First-principles data

Within LDA, barium lanthanum ruthenium oxide (Ba2LaRuO6) in R-3 (remark: not the ground state) is found to have a formation energy per atom of -2.77 eV/atom.

Y2TiAlC in P4/mmm was studied in GGA-PBEsol, where its formation energy per atom equals -0.42 eV/atom.

TiGe3C4 in R3m was studied in AM05, where its formation energy per atom equals 0.34 eV/atom.

Within mBEEF, the Zr-Cu-In compound ZrCuIn in P63mc is found to have a formation energy per atom of -0.35 eV/atom.

PbGeO4 in P21/c was studied in GGA-PBEsol, where its formation energy per atom equals -1.20 eV/atom.

LaY3O4Br2I2 in I4mm was studied in LDA, where its formation energy per atom equals -3.26 eV/atom.

Cd5HgZn2Se8 in P3m1 was studied in r²SCAN, where its formation energy per atom equals -0.70 eV/atom.

Within PET-OMAD-S (machine-learned potential), YTl2BiSeS3 in Pm is found to have a formation energy per atom of -0.95 eV/atom.

Within WC, LaZn2Al2 in I4/mmm is found to have a formation energy per atom of -0.45 eV/atom.

Within GGA-PBEsol, ordered GaP0.25Sb0.75 in R3m is found to have a formation energy per atom of -0.14 eV/atom.

the V-Au compound VAu in P4/nmm was studied in r²SCAN, where its formation energy per atom equals -0.06 eV/atom.

Experimentally, SrCO3 (strontianite, Pnma) has a formation enthalpy of -2.525 eV/atom (298 K). Within MACE-MPA-0 (machine-learned potential), calcite-type SrCO3 in R-3c is found to have a formation energy per atom of -2.44 eV/atom.

Ga6NP5 in Pmm2 was studied in GGA-PBEsol, where its formation energy per atom equals -0.35 eV/atom.

Within HSE06, MgZn3SeTe2S in Pm is found to have a formation energy per atom of -0.81 eV/atom.

Pb4Te2Br3Cl in Cm was studied in LDA (remark: doubtful: it includes the strain energy of another functional's geometry), where its formation energy per atom equals -0.81 eV/atom.

Within r²SCAN, the Ba-Pt-Cd compound BaPt2Cd in R-3m is found to have a formation energy per atom of -0.65 eV/atom.

the Mg-Ta-Ir compound MgTaIr2 in P4/mmm was studied in SevenNet-l3i5 (machine-learned potential), where its formation energy per atom equals -0.65 eV/atom.

hafnium cobalt boride (HfCo3B) in Pm-3m was studied in HSE06, where its formation energy per atom equals -0.11 eV/atom.

Within BEEF-vdW, the Li-Zr-Rh-Pb compound LiZrRhPb in F-43m is found to have a formation energy per atom of -0.48 eV/atom.

Within GGA-PBEsol, the Nb-Ni compound NbNi2 in Fd-3m is found to have a formation energy per atom of -0.21 eV/atom.

InCuHfSe3 in Cmcm was studied in optB86b-vdW (remark: doubtful: it includes the strain energy of another functional's geometry), where its formation energy per atom equals -0.81 eV/atom.

Within LDA, tantalum vanadium silicide (Ta2VSi6) in C222 (remark: doubtful: it includes the strain energy of another functional's geometry) is found to have a formation energy per atom of -0.54 eV/atom.

Within LDA, the Sr-Pt-Zn compound Sr2PtZn in R3m is found to have a formation energy per atom of -0.54 eV/atom.

Within GGA-PBEsol, ordered Mg0.5Hg0.5Se in P3m1 is found to have a formation energy per atom of -0.70 eV/atom.

Cs2Na2HgAs2 in R-3m was studied in BLYP+D3(BJ), where its formation energy per atom equals -0.41 eV/atom.

Cs2Rb2HFBr2 in P2/m was studied in GGA-PBEsol, where its formation energy per atom equals -1.61 eV/atom.

Within GGA-PBEsol, titanium cobalt antimonide in P4/nmm is found to have a formation energy per atom of -0.46 eV/atom.

Within BLYP, the Zr-Rh-Zn compound Zr2RhZn in Fm-3m (remark: doubtful: it includes the strain energy of another functional's geometry) is found to have a formation energy per atom of -0.46 eV/atom.

the Co-Pt compound CoPt5 in P4/mmm was studied in GGA-PBEsol, where its formation energy per atom equals -0.04 eV/atom.

Within GGA-PBEsol, KDyTe2 in R-3m is found to have a formation energy per atom of -1.35 eV/atom.

lutetium titanium tantalum oxide (LuTi2TaO8) in I-4m2 was studied in r²SCAN, where its formation energy per atom equals -3.27 eV/atom.

magnesium silver tin sulfide (MgAg2SnS4) in I-4 was studied in GGA-PBEsol, where its formation energy per atom equals -0.56 eV/atom.